Calculated properties

crystal & symmetry & method & remark & result & measured \\
\hline
BaCaMg2In2 & P-3m1 & optB86b-vdW & - & mean atomic volume 30.4 Å3/atom & - \\
tellurium dioxide (TeO$_2$) & Fdd2, no. 43 & DFT-PBEsol & doubtful: it relaxed to a cell whose proportions differ from the given one's by over 8% & calculated band gap 3.36 eV & TeO2 (α, P41212): optical gap 3.75 eV \\
Rb$_2$Cd$_2$F$_4$BrCl & I4mm, no. 107 & DFT-PBEsol & - & average electronic part of the relative permittivity 2.617; isotropically averaged refractive index n(λ → ∞) 1.618; birefringence Δn (n$_e$ − n$_o$) 0.060 & - \\
Ca$_2$Bi$_2$AlBO$_8$ & Cm, no. 8 & r2SCAN+D3(BJ) & doubtful & electron effective mass m* 1.00 m_0 & - \\